Calculated properties

With a search for hops corrected in HSE06 (with a learned potential, which alone relaxed some or all structures), we obtain for cubic LiFeO₂ (Fd3̄m, No. 227) (ion: Li, by: vacancy, directions: 1) an Em(V_Li) along the lowest-barrier path (HSE06) of 0.29 eV. Calculations on Li4Mg2Mn2Sc3AlO12 (C2) (ion: Li, by: vacancy, directions: 1) with a search for hops corrected in HSE06 (with a learned potential, which alone relaxed some or all structures) yield an Em(V_Li) along the lowest-barrier path (HSE06) of 0.71 eV. Calculations on orthorhombic Li₄CoFe₃O₈ (Pmma, No. 51) (ion: Li, by: vacancy, directions: 1) with a search for hops corrected in HSE06 (with a learned potential, which alone relaxed some or all structures) yield an Em(V_Li) along the lowest-barrier path (HSE06) of 0.13 eV. Calculations on Li4Fe3CrO8 (Pmma) (ion: Li, by: vacancy, directions: 1) with a search for hops corrected in HSE06 (with a learned potential, which alone relaxed some or all structures) yield an Em(V_Li) along the lowest-barrier path (HSE06) of 0.18 eV.